{"formula": "Au4 In1 Sr1 Zn1", "sg": "I-4m2, No. 119", "xc": "r²SCAN", "magnitude of the Au quadrupole coupling constant [MHz]": 158, "highest Au NQR frequency [MHz]": 79.2}
{"formula": "La2 O2 Te1", "sg": "I4/mmm, No. 139", "case": "oxygen-site nitrogen, Δμ at the growth limit of lowest defect ΔH_f", "xc": "r²SCAN with HSE06 band edges", "defect formation energy at mid-gap [eV]": -0.02}
{"formula": "Ir3 La1 Si2", "sg": "P6/mmm, No. 191", "xc": "r²SCAN", "V_zz(Ir) [×10²¹ V/m²]": 10.0, "EFG asymmetry parameter η at the Ir site": 0.62}
{"formula": "Al1 Cu1 V1 Zn1", "sg": "P4mm, No. 99", "xc": "r²SCAN", "E above hull [meV per atom]": 34}
{"formula": "Ni3Sn4(100) with a Ta2GaC(0001) overlayer", "xc": "r²SCAN+rVV10", "ideal work of separation [J/m2]": 3.59, "ΔΦ (film relative to the substrate) [eV]": 0.64}
{"formula": "Au2 Ni1", "sg": "I4/mmm, No. 139", "case": "gold-197 Mössbauer spectra", "xc": "r²SCAN", "Au quadrupole splitting [mm/s]": 0.28, "V_zz(Au) [×10²¹ V/m²]": 2.66, "EFG asymmetry parameter η at the Au site": 0.16}
{"formula": "In0.375Al0.3125Ga0.3125P/Al0.1875Ga0.8125As0.375P0.625 on GaAs(001)", "xc": "HSE06 with spin–orbit coupling", "band offset CBM(second layer) − CBM(first layer) [eV]": -0.062}
{"formula": "O4 Os1 Rb4", "sg": "I4/m, No. 87", "case": "osmium-189 Mössbauer spectra", "xc": "r²SCAN", "Mössbauer quadrupole coupling of osmium [mm/s]": 21.31, "V_zz(Os) [×10²¹ V/m²]": 29.9, "EFG asymmetry parameter η at the Os site": 0.00}
{"formula": "O6 Os1 Rb1 U1", "sg": "Imma, No. 74", "case": "osmium-189 Mössbauer spectra", "xc": "r²SCAN", "Mössbauer quadrupole coupling of osmium [mm/s]": -13.49, "V_zz(Os) [×10²¹ V/m²]": -18.9, "EFG asymmetry parameter η at the Os site": 0.12}
{"formula": "Fe1 Ir3", "sg": "Pm-3m, No. 221", "xc": "r²SCAN with spin–orbit coupling", "Fe orbital moment for magnetization along the c axis [μB]": 0.107, "orbital magnetic moment of iron with spins along the a axis [μB]": 0.084}
{"formula": "Br5 Rh1 Y4", "sg": "C2/m, No. 12", "xc": "r²SCAN+rVV10", "shortest Y–Rh bond length [Å]": 2.66, "shortest Y–Br bond length [Å]": 2.90}
{"formula": "B2 Fe2 Rh5 Zn1", "sg": "P4/mbm, No. 127", "xc": "r²SCAN with spin–orbit coupling", "magnetocrystalline anisotropy energy per unit volume [MJ/m³]": -0.35, "magnetic anisotropy ΔE [meV per magnetic atom]": -0.13}